DFT results

r2SCAN run on oxygen vacancy in amorphous In–Ga–Zn–O (In:Ga:Zn = 1:1:2), sample #8 (162 atoms), Fermi level at the CBM, relative to ½O2 (remark: a learned potential made the glass; not checked against measurements) finished: formation energy at the most stable site (charge +2) = 2.17 eV, formation energy at the most stable site (charge 0) = 2.67 eV
HSE06 run on H interstitial in amorphous In-Ga-Zn-O (In:Ga:Zn = 5:1:3), sample #2 (168 atoms), Fermi level at the CBM, relative to ½H2 (remark: a learned potential made the glass; not checked against measurements) finished: formation energy at the most stable site (charge +1) = -1.66 eV, formation energy at the most stable site (charge -1, counting only the hydride at -1) = 0.37 eV
HSE06 run on oxygen vacancy in amorphous In–Ga–Zn–O (In:Ga:Zn = 4:2:3), sample #4 (168 atoms), Fermi level at the CBM, relative to ½O2 (remark: a learned potential made the glass; not checked against measurements) finished: formation energy at the most stable site (charge +2) = 1.90 eV, formation energy at the most stable site (charge 0) = 2.52 eV
r2SCAN run on low-density amorphous InGaZnO4 (5.53 g/cm³) with an O vacancy, sample #6 (168 atoms), Fermi level at the CBM, relative to ½O2 (remark: a learned potential made the glass; not checked against measurements; corrected for the glass's own relaxation) finished: formation energy at the most stable site (charge +2) = 2.22 eV
HISS run on H interstitial in amorphous In-Ga-Zn-O (In:Ga:Zn = 1:3:2), sample #2 (168 atoms), Fermi level at the CBM, relative to ½H2 (remark: a learned potential made the glass; not checked against measurements) finished: formation energy at the most stable site (charge +1) = -0.31 eV, formation energy at the most stable site (charge -1, counting only the hydride at -1) = 0.34 eV
HSE06 (relaxed in HSE06) run on oxygen vacancy in amorphous In–Ga–Zn–O (In:Ga:Zn = 3:2:1), sample #8 (174 atoms), Fermi level at the CBM, relative to ½O2 (remark: a learned potential made the glass; not checked against measurements) finished: formation energy at the most stable site (charge +2) = 2.22 eV, formation energy at the most stable site (charge 0) = 2.07 eV
HISS run on oxygen vacancy in amorphous In–Ga–Zn–O (In:Ga:Zn = 1:2:1), sample #1 (171 atoms), Fermi level at the CBM, relative to ½O2 (remark: a learned potential made the glass; not checked against measurements) finished: formation energy at the most stable site (charge +2) = 3.29 eV, formation energy at the most stable site (charge 0) = 3.00 eV
HSE06 (relaxed in HSE06) run on oxygen vacancy in amorphous In–Ga–Zn–O (In:Ga:Zn = 2:1:1), sample #6 (171 atoms), Fermi level at the CBM, relative to ½O2 (remark: a learned potential made the glass; not checked against measurements) finished: formation energy at the most stable site (charge +2) = 1.89 eV, formation energy at the most stable site (charge 0) = 2.50 eV
HSE06 (relaxed in HSE06) run on oxygen vacancy in amorphous In2O3, sample #1 (180 atoms), Fermi level at the CBM, relative to ½O2 (remark: a learned potential made the glass; not checked against measurements) finished: formation energy at the most stable site (charge +2) = 1.08 eV, formation energy at the most stable site (charge 0) = 2.27 eV
HSE06 run on an O vacancy in amorphous In-Ga oxide (In:Ga = 1:5), 180-atom sample no. 4, Fermi level at the conduction band minimum, against ½O2 (remark: a learned potential made the glass; not checked against measurements; corrected for the glass's own relaxation) finished: formation energy at the most stable site (charge +2) = 2.99 eV
HSE06 (relaxed in HSE06) run on hydrogen interstitial (H_i) in amorphous In-Ga oxide with In:Ga = 3:1, sample #2 (180 atoms), Fermi level at the CBM, relative to ½H2 (remark: a learned potential made the glass; not checked against measurements) finished: formation energy at the most stable site (charge +1) = -1.33 eV, formation energy at the most stable site (charge -1, counting only the hydride at -1) = 0.86 eV, formation energy at the most stable site (charge -1, as a hydroxyl beside two trapped electrons) = 0.26 eV
HISS run on hydrogen interstitial (H_i) in amorphous Ga-Zn oxide with Ga:Zn = 1:2, sample #6 (156 atoms), Fermi level at the CBM, relative to ½H2 (remark: a learned potential made the glass; not checked against measurements) finished: formation energy at the most stable site (charge +1) = -0.26 eV, formation energy at the most stable site (charge -1, counting only the hydride at -1) = -0.51 eV
HSE06 run on oxygen vacancy in amorphous gallium–zinc oxide (Ga:Zn atomic ratio 2:1), sample #6 (168 atoms), Fermi level at the CBM, relative to ½O2 (remark: a learned potential made the glass; not checked against measurements) finished: formation energy at the most stable site (charge +2) = 3.90 eV
HSE06 run on oxygen vacancy in amorphous indium–gallium oxide (In:Ga atomic ratio 1:2), sample #2 (180 atoms), Fermi level at the CBM, relative to ½O2 (remark: a learned potential made the glass; not checked against measurements; corrected for the glass's own relaxation) finished: formation energy at the most stable site (charge +2) = 2.54 eV
HSE06 run on hydrogen interstitial (H_i) in amorphous Ga-Zn oxide with Ga:Zn = 5:1, sample #3 (174 atoms), Fermi level at the CBM, relative to ½H2 (remark: a learned potential made the glass; not checked against measurements) finished: formation energy at the most stable site (charge +1) = -0.38 eV, formation energy at the most stable site (charge -1, counting only the hydride at -1) = 0.10 eV
HISS run on H interstitial in amorphous In-Ga-Zn-O (In:Ga:Zn = 1:1:4), sample #5 (156 atoms), Fermi level at the CBM, relative to ½H2 (remark: a learned potential made the glass; not checked against measurements) finished: formation energy at the most stable site (charge +1) = -0.74 eV, formation energy at the most stable site (charge -1, counting only the hydride at -1) = 0.24 eV